DFT results

Task: estimate the r²SCAN result for ordered Sn0.125Si0.1875Ge0.6875 (#6).
Answer: ρ_calc 4.915 g/cm3, average nearest-neighbor distance 2.452 Å, unit-cell parameter a 7.029 Å, b lattice parameter 4.048 Å, c-axis lattice parameter 13.31 Å and angle between the a and c axes of the conventional cell 90.03 deg

Task: estimate the optB88-vdW result for a Bi_Se center (next to 1 Sn and 2 Ti) in TiSnSe4 (#10) (1 in 16).
Answer: electronic DOS in a window of about ±0.4 eV centered on the Fermi energy 0.292 states/eV per atom

Task: estimate the PBE+D3(BJ) result for a neutral Li_i center in hafnium(IV) telluride (HfTe2) (#164) (under +1.2% of biaxial strain in the (0001) plane, 27-atom cell, Te-rich).
Answer: defect formation energy -1.34 eV

Q: What does LDA give for a (001) slab of MnP-type platinum monosilicide (5.9 Å film)?
A: The electronic DOS in a window of about ±0.2 eV centered on the Fermi energy is 0.534 states/eV per atom.

Q: What does PBEsol give for a (110) slab of chalcopyrite copper thiogallate (11.3 Å film)?
A: The conduction band minimum below the vacuum level is 4.14 eV.

Q: What does PET-OMat-S (machine-learned potential) give for a (010) slab of IrBi2 (#14) (10.2 Å film)?
A: The specific surface energy is 0.61 J m-2.

Task: estimate the PBE result for a (001) slab of Mo3Ge2Si4 (#12) (12.4 Å film).
Answer: electronic DOS in a window of about ±0.2 eV centered on the Fermi energy 0.473 states/eV per atom

Q: What does PBEsol give for Hf3Ti3Cr2N8 (Immm)?
A: The electronic DOS in a window of about ±0.4 eV centered on the Fermi energy is 0.410 states/eV per atom, the spin polarization ratio near the Fermi energy is 5.46 %, the maximum site-projected spin moment is 2.355 μ_B and the ΔE_mix vs. P4/mmm Ti3CrN4 and P4/mmm Hf3CrN4 is 19.52 meV/atom.

Task: estimate the PBE result for a Sn_Sc center in thortveitite (scandium pyrosilicate) (#12) (1 in 10).
Answer: ΔE_sub 6.53 eV

Task: estimate the PBE+U result for a (0001) slab of 1T-Li2MnO2 (15.7 Å film).
Answer: maximum site-projected spin moment 4.511 μ_B

Task: estimate the PBEsol result for BaSrScTaO6 (#216).
Answer: bulk modulus K 164 GPa

Measurements on bulk MgCl2 (R-3m) find a band gap of 9.2 eV.
Task: estimate the HSE06@PBE result for a 2D form of alpha-anhydrous magnesium chloride (#166) (1 layer).
Answer: calculated electronic band gap 7.43 eV

Task: estimate the PBEsol result for HfZrSi2 (Pmn21).
Answer: ΔH_f -0.96 eV atom⁻¹

Q: What does PBEsol give for a neutral O_i center in Ni2NH (#115) (32-atom cell)?
A: The electronic DOS in a window of about ±0.4 eV centered on the Fermi energy is 0.436 states/eV per atom.

Q: What does r2SCAN+rVV10 give for ordered W0.25Mo0.75O3 (#38)?
A: The unit-cell parameter a is 7.480 Å, the b lattice parameter is 3.754 Å, the c-axis lattice parameter is 13.93 Å, the ρ_calc is 5.637 g/cm3, the average nearest-neighbor distance is 1.797 Å and the mean spacing of neighbouring layers is 6.963 Å.

Task: estimate the PBEsol result for the (11-20) surface of NaBiSSe (R3m) (4.1 Å film).
Answer: conduction band minimum below the vacuum level 2.75 eV